Within r²SCAN, rhombohedral Ni3 Sc2 Si1 (R-3m) is found to have an interband ε_2 at 0.5 eV of 85, an interband ε_2 at 0.75 eV of 54, an interband ε_2 at 1 eV of 30, an interband ε_2 at 1.25 eV of 25, an interband ε_2 at 1.5 eV of 23 and an interband ε_2 at 2 eV of 14. cubic strontium indate (Fd-3m) was studied in r²SCAN, where its modulus of rigidity (G) equals 30.8 GPa, its Young's modulus of elasticity equals 85.7 GPa, its Poisson ratio (ν) equals 0.39, its density ρ equals 5.96 g/cm3, its modulus of hydrostatic compression equals 129 GPa and its universal anisotropy factor A_U equals 2.7.